Computed values

1. nickel disilicide (NiSi2), non-close-packed step running along [11-2] on the (111) surface, fluorite structure, unreconstructed, terrace ending in a whole Si-Ni-Si layer, one layer high, from the vicinal (375) surface with terraces 9.5 Å wide, second lowest-energy edge termination in PBEsol at midway chemical potentials, whose least coordinated atom is Si with 5 neighbours, stoichiometric: GGA-PBEsol (remark: such dipoles came out smaller than the few measured ones) step dipole per period along the edge (positive values lower the work function) -0.439 D
2. nickel (Ni) (Fm-3m, No. 225), {100}-microfaceted close-packed step (A step) on the (111) surface, unreconstructed, one layer high, from the vicinal (557) surface with terraces 12.0 Å wide: RPBE on rescaled PBEsol geometries (remark: such dipoles came out smaller than the few measured ones) step dipole per period along the edge (positive values lower the work function) 0.123 D
3. iridium (Ir) (Fm-3m, No. 225), [1-10] step on the (110) surface, unreconstructed, one layer high, from the vicinal (7 7 -1) surface with terraces 13.4 Å wide: r2SCAN+rVV10 on rescaled PBEsol geometries (remark: run without spin, though a magnetic state lies lower; rough, as it depends on the slab's thickness; such dipoles came out smaller than the few measured ones) step dipole per period along the edge (positive values lower the work function) -0.059 D